With ωB97X-D3(BJ), we obtain for the ligand-exchange pathway from RhCl(PF₃)₂ + SiH(CH₃)₃ to RhH(PF₃)₂ + SiCl(CH₃)₃ in the gas phase a Rh-H distance (new bond in the first product) of 1.63 Å, a Rh-H Mayer bond order (new bond in the first product) of 0.71, a Hirshfeld charge on the Rh in the first product of 0.07 e, a Si-Cl distance (new bond in the second product) of 2.08 Å, a Si-Cl Mayer bond order (new bond in the second product) of 1.09 and a Hirshfeld charge on the Si in the second product of 0.39 e.